| formula | case | functional | remark | stable charge with the Fermi level at the VBM of Si0.75Ge0.25 [e] | stable charge with the Fermi level at the CBM of Si0.75Ge0.25 [e] |
|---|---|---|---|---|---|
| H-decorated Au_Si near the interface of a HfO2/SiO2 stack on Si0.75Ge0.25(001) strained to the Si lattice | 3.0 Å into the Si0.75Ge0.25 from interface 1, the upper (001) face of Si0.75Ge0.25 against SiO2 | HISS | one site in one model; shallow levels aren't counted | 0.00 | -1 |
| regular Si–Si bond with a single additional H atom, near the SiO2/Si-strained Si0.75Ge0.25(001) interface | 1.6 Å into the Si0.75Ge0.25 from interface 1 | TASK | one site in one model; shallow levels aren't counted; its depth differs with its charge | 1 | -1 |
| interstitial H near the interface of pseudomorphic Si on Si0.75Ge0.25(001) | 4.1 Å into the Si0.75Ge0.25 from interface 1, bonded to 2 Si at charge +1, bonded to 1 Si at charge -1 | HISS | one site in one model; shallow levels aren't counted | 1 | -1 |